Calculations on Sc$_{2}$Se$_{3}$ (space group R-3) with DFT-r2SCAN yield a density of 4.40 g/cm³, an energy above competing phases of 18 meV/atom and a cohesive energy of 5.08 eV/atom. In the lab, Sc2Se3 (Fddd) shows a cohesive energy of 4.91 eV per atom (heats of formation). In the lab, Sc2Se3 (Sc2S3 type, orthorhombic, Fddd) shows a density of 4.55 g/cm³ (298 K).

Calculations on SnBrF (space group P2$_{1}$/m) with optB86b-vdW yield a density of 4.68 g/cm³.

Calculations on RbInSi$_{2}$S$_{6}$ (space group I4/mcm) with DFT-r2SCAN yield a density of 2.51 g/cm³, an energy above competing phases of 26 meV/atom and a cohesive energy of 3.95 eV/atom.

Calculations on MgZn (space group Pm-3m) with DFT-r2SCAN yield a density of 4.29 g/cm³, an energy above competing phases of 55 meV/atom, a cohesive energy of 1.66 eV/atom and a states at Fermi level of 0.29 per eV per atom.

Calculations on NaBiSn$_{2}$Te$_{4}$ (space group C2/m) with DFT-r2SCAN yield a density of 6.17 g/cm³, an energy above competing phases of 7 meV/atom and a cohesive energy of 2.82 eV/atom.

Calculations on Li$_{2}$MgGa (space group Fm-3m) with DFT-r2SCAN yield a density of 2.74 g/cm³, an energy above competing phases of 51 meV/atom, a cohesive energy of 2.13 eV/atom and a states at Fermi level of 0.29 per eV per atom.

With DFT-PBEsol, we obtain for La$_{3}$PbH (space group Pm-3m) a density of 8.15 g/cm³ and a states at Fermi level of 1.26 per eV per atom.

Calculations on Ba$_{2}$CaTi$_{3}$O$_{9}$ (space group Amm2) with DFT-r2SCAN yield a density of 5.33 g/cm³, an energy above competing phases of 24 meV/atom and a cohesive energy of 6.45 eV/atom.

With r2SCAN+rVV10, we obtain for Bi$_{4}$O$_{7}$ (space group P2$_{1}$2$_{1}$2$_{1}$) (no spin) a density of 9.42 g/cm³.

Calculations on RhAsTe (space group P2$_{1}$3) with DFT-r2SCAN yield a density of 8.50 g/cm³, an energy above competing phases of 8 meV/atom and a cohesive energy of 4.08 eV/atom. Experiment gives RhAsTe (pyrite type, Pa-3) a density of 8.66 g/cm³ (298 K, X-ray density).

Calculations on LaSbO (space group P4/nmm) with DFT-r2SCAN yield a density of 6.32 g/cm³, a cohesive energy of 5.57 eV/atom and a states at Fermi level of 0.20 per eV per atom.

With DFT-r2SCAN, we obtain for NbFeRu$_{2}$ (space group P4/mmm) a density of 9.98 g/cm³, an energy above competing phases of 31 meV/atom, a cohesive energy of 6.12 eV/atom and a states at Fermi level of 0.37 per eV per atom.

With DFT-r2SCAN, we obtain for KHf$_{3}$P$_{4}$ (space group R-3m) a density of 6.96 g/cm³, an energy above competing phases of 26 meV/atom, a cohesive energy of 5.38 eV/atom and a states at Fermi level of 0.22 per eV per atom.

With DFT-r2SCAN, we obtain for KInSe$_{2}$ (space group I-42d) a density of 3.95 g/cm³, an energy above competing phases of 36 meV/atom and a cohesive energy of 3.15 eV/atom.

With optB86b-vdW, we obtain for TeSe (space group P2) a density of 5.82 g/cm³, an energy above competing phases of 36 meV/atom and a states at Fermi level of 0.01 per eV per atom.

With DFT-r2SCAN, we obtain for monoclinic Ga$_{2}$S$_{3}$ a density of 3.56 g/cm³, an energy above competing phases of -32 meV/atom and a cohesive energy of 3.72 eV/atom. As measured, it has a density of 3.7 g/cm³ and a cohesive energy of 3.92 eV per atom (heats of formation).